Calculated properties

## NbO5Ti2 (P4/mmm)
r2SCAN+U results
heat of formation: -2.90 eV/atom

## Ni3O5V (R-3m)
r2SCAN+U results
theoretical direct gap Eg^dir: 1.47 eV

## MoO6V3 (R3)
r2SCAN+U results
magnetization M: 0.00 μB per atom

## Na2Pb (Cmcm)
the learned potential PET-MAD, at its own relaxed structure and not DFT's results
MLIP-relaxed volume: 27.94 A^3/atom
E_f (MLIP energies, MLIP-relaxed geometries): -0.249 eV/atom
MLIP energy above competing phases (MLIP-relaxed structures): 14 meV/atom

## CoMn2Si3 (P3)
r²SCAN results
highest magnetic moment on any atom: 2.41 Bohr magnetons
magnetisation μ0M: 0.69 T
unsigned degree of spin polarisation at EF: 67 %
lowest energy among non-FM spin configurations, referenced to FM: 10 meV per magnetic atom

## ClRhS (P3m1)
HSE06, with r2SCAN's spin-orbit correction results
theoretical band gap Eg in the photovoltaic cell: 2.48 eV

## Hg3MgPt4 (I4/mmm)
r²SCAN results
cell volume per atom: 17.1 A^3/atom

## Co2Pd4P (P4/mmm)
r²SCAN results
highest magnetic moment on any atom: 2.33 Bohr magnetons
magnetisation μ0M: 0.00 T
unsigned degree of spin polarisation at EF: 0.00 %
lowest energy among non-FM spin configurations, referenced to FM: -91 meV per magnetic atom

## H4K2Mn (Pnma)
r²SCAN results
theoretical electronic band gap: 2.85 eV

## Ca3CuNi2N3 (Cccm), (310) surface
GGA-PBEsol results
E_surf: 1.60 J m-2

## Ca2CuSb (Fm-3m)
r2SCAN+rVV10 results
magnetization M: 0.00 μB per atom

## CrF8V (P-1)
r2SCAN+U results
density ρ: 3.16 g/cc
decomposition energy (negative if stable): 3 meV/atom

## NbO3Y (P-1)
r²SCAN results
cell volume per atom: 12.9 A^3/atom

## NiCoSnO5 (Cc)
r2SCAN+U+rVV10 results
cell volume per atom: 10.4 A^3/atom

## Mg4VO5 (R-3m)
HSE results
theoretical electronic band gap: 3.26 eV

## Cu5GaO3S (Cmc21)
r2SCAN+rVV10 results
heat of formation: -0.71 eV/atom